DFT results

Calculations on Ru2PtAl3(101) in P4/mmm (5.7 Å film) with r²SCAN+SOC (remark: doubtful: it includes the strain energy of another functional's geometry) yield a surface energy γ of 2.58 J/m^2.

With LDA (VWN), we obtain for Zr2ZnIn(100) in I4/mmm (10.8 Å film) (remark: doubtful: it includes the strain energy of another functional's geometry) a surface energy γ of 1.70 J/m^2.

With r²SCAN+D3(BJ)-ATM, we obtain for CaScCu2Ga2(11-20) in P-3m1 (6.4 Å film) a surface energy γ of 1.68 J/m^2.

With r2SCAN, we obtain for BaNiGe(001) in Cmce (3.9 Å film) a surface energy γ of 0.96 J/m^2.

With HSE06, we obtain for La5NiTe2(010) in Pbam (18.8 Å film) (remark: doubtful: it includes the strain energy of another functional's geometry) a surface energy γ of 0.68 J/m^2.

With PET-OMat-S (machine-learned potential), we obtain for V2Al3(001) in P4132 (8.3 Å film) a surface energy γ of 1.74 J/m^2.

With r2SCAN, we obtain for RbAlSbH(11-20) in R3m (8.7 Å film) a surface energy γ of 0.39 J/m^2.

Calculations on the (101) surface of MgSc4Ag5 in P4/mmm (9.8 Å film) with LDA (remark: doubtful: it includes the strain energy of another functional's geometry) yield a surface energy γ of 1.58 J/m^2.

Calculations on ScAgGa(11-20) in P63/mmc (6.7 Å film) with PBEsol yield a surface energy γ of 1.54 J/m^2.

Calculations on the (11-20) surface of AlB2-type HfB2 in P6/mmm (7.8 Å film) with MACE-MPA-0 (machine-learned potential) yield a surface energy γ of 3.01 J/m^2.

With r2SCAN, we obtain for the (110) surface of MgSnSb2 in I-42d (4.6 Å film) a surface energy γ of 0.44 J/m^2.

Calculations on Hf2Nb2CN2(010) in Imm2 (11.2 Å film) with r2SCAN yield a surface energy γ of 1.71 J/m^2.

Calculations on the (001) surface of GdRu2B2 in Fddd (7.3 Å film) with r2SCAN (remark: doubtful: it includes the strain energy of another functional's geometry) yield a surface energy γ of 2.25 J/m^2.

With r²SCAN+SOC, we obtain for the (100) surface of LuPb2 in I4/mmm (11.5 Å film) a surface energy γ of 0.69 J/m^2.

Calculations on Y2OS2(001) in P21/c (6.7 Å film) with GAM (remark: doubtful: it includes the strain energy of another functional's geometry) yield a surface energy γ of 0.64 J/m^2.

With EAM (force field), we obtain for TiW(010) in Cmme (4.5 Å film) a surface energy γ of 1.90 J/m^2.

Calculations on La3Fe2B2N3(100) in I4/mmm (5.5 Å film) with PET-OMat-S (machine-learned potential) yield a surface energy γ of 1.49 J/m^2.

Calculations on the (001) surface of CaBi2O4 in C2/m (12.2 Å film) with r²SCAN+rVV10 yield a surface energy γ of 0.39 J/m^2.

With rev-vdW-DF2, we obtain for L12-ordered AgCu3(111) (4.3 Å film) (remark: doubtful: it includes the strain energy of another functional's geometry) a surface energy γ of 1.31 J/m^2.

With PBEsol, we obtain for CsCoF3(11-20) in P63/mmc (12.5 Å film) a surface energy γ of 0.24 J/m^2.

With PBEsol, we obtain for VPd(001) in P4/nmm (17.8 Å film) a surface energy γ of 1.92 J/m^2.

Calculations on Ba2Pd6GaAl(11-20) in R-3 (10.0 Å film) with PET-OMat-S (machine-learned potential) yield a surface energy γ of 0.87 J/m^2.

Calculations on the (110) surface of Ir4RhAl5 in P4/mmm (6.3 Å film) with LDA (remark: doubtful: it includes the strain energy of another functional's geometry) yield a surface energy γ of 2.53 J/m^2.

With HSE06, we obtain for the (100) surface of RuCo2Ni3Al6 in P2/m (12.1 Å film) (remark: doubtful: it includes the strain energy of another functional's geometry) a surface energy γ of 1.95 J/m^2.

Calculations on MnPt7Si2(100) in I4/mmm (7.9 Å film) with r²SCAN+rVV10 (remark: not the ground state; doubtful: it includes the strain energy of another functional's geometry) yield a surface energy γ of 2.26 J/m^2.

Calculations on B2PAs(110) in I-42d (11.5 Å film) with HSE06 yield a surface energy γ of 1.90 J/m^2.

With PET-OMat-S (machine-learned potential), we obtain for HfVAu4(110) in P4/mmm (7.4 Å film) a surface energy γ of 1.16 J/m^2.

With PBEsol, we obtain for Ga(110) in Cmcm (13.1 Å film) a surface energy γ of 0.55 J/m^2. In the lab, Ga (Cmce) shows a mean surface energy of 0.767 J/m² (283 to 293 K).

With HSE06, we obtain for Sc4RhAu2Ag(11-20) in R-3m (4.7 Å film) (remark: doubtful: it includes the strain energy of another functional's geometry) a surface energy γ of 1.16 J/m^2.

Calculations on Sc4RhPt2Zn(10-10) in R-3m (5.3 Å film) with r2SCAN yield a surface energy γ of 1.54 J/m^2.

With optB88-vdW, we obtain for Zr5TiZn4(110) in P4/mmm (4.6 Å film) (remark: doubtful: it includes the strain energy of another functional's geometry) a surface energy γ of 1.73 J/m^2.

Calculations on CaLa2As2(100) in P4/mbm (12.0 Å film) with r2SCAN yield a surface energy γ of 1.30 J/m^2.